DFT results

initially bare cubic TaN(100), then modified (added O: 10.4 per nm²), recoil ejection of O from the surface, outermost O atom with 2 O-Ta bonds to the surface, 9.677 eV recoil along the outward surface normal, 0.77 nm² cell, 0 K, single trajectory by r2SCAN molecular dynamics -> spin moment inside the atomic spheres of the oxygen at 5.14 fs 0.00 μ_B, spin moment inside the atomic spheres of the oxygen at 11.28 fs 0.00 μ_B, spin moment inside the atomic spheres of the oxygen at 19.58 fs 0.93 μ_B, spin moment inside the atomic spheres of the oxygen at 30.57 fs 1.20 μ_B, spin moment inside the atomic spheres of the oxygen at 44.23 fs 1.31 μ_B, spin moment inside the atomic spheres of the oxygen at 60.1 fs 1.36 μ_B